DFT results

Task: estimate the r²SCAN+rVV10 result for the etch step (*O)3SiF + H2O(g) → (*O)2SiF(OH) + *OH (H2O breaking the Si-O back bond) on a-SiO2 with a free-OH surface coverage of 1.4 groups/nm² (at the silicon atom that originally has one 1.58 Å Si-F bond and 1.63, 1.63 and 1.65 Å Si-O bonds, losing the 1.65 Å bond, 1.45 nm² per cell) (remark: one patch of a glass that a learned potential made; one site of one small amorphous model; the surface is metastable, as it has a lower form; charges from the smooth valence density).
Answer: net Bader charge on the atoms originating from the gas at the transition state -0.05 e and Σq_Bader (gas-derived atoms, products adsorbed) -0.12 e